Simulation summary

We ran PET-OMAD-S (machine-learned potential) on ZrNbCN (P4mm) (-3% biaxial strain in the (001) plane) and found that its mean atomic volume is 10.9 A^3/atom. When NaTaS3 (C2/m, no. 12) (under an applied pressure of 2 GPa) is calculated with DFT-PBEsol, the mean atomic volume is 20.7 A^3/atom. When AsBN2 (R3m, no. 160) is calculated with DFT (LDA), the mean atomic volume is 11.8 A^3/atom. We ran rev-vdW-DF2 on Al3B5As8 (Pm) (at 6 GPa) and found that its mean atomic volume is 15.7 A^3/atom. When InScPI (P4mm, no. 99) (under an applied pressure of 3 GPa) is calculated with rev-vdW-DF2, the mean atomic volume is 23.5 A^3/atom. We ran GFN1-xTB (tight binding) on ZrSSe (C2/m, no. 12) (remark: doubtful: it relaxed to a cell whose proportions differ from the given one's by over 8%) and found that its mean atomic volume is 23.1 A^3/atom. We ran PET-OMAD-S (machine-learned potential) on GaBAs2 (R3m, no. 160) and found that its mean atomic volume is 18.0 A^3/atom. We ran DFT (LDA) on Mn2SeTe (P4mm) and found that its mean atomic volume is 18.8 A^3/atom.